Simulation summary

slab of Si(001) with an otherwise unterminated 2×1 surface, band of the bend of SiH bonded to three Si (2 modes per cell) at the reacting site before the step Cl* + H* → HCl(g) (at the two atoms of one dimer (Si-Cl and Si-H)), cell area 2.4 nm² by GGA-PBEsol (remark: not checked against measurements; rough, from few k-points) -> per-cell infrared absorption intensity summed over x and y in the surface plane 770 km/mol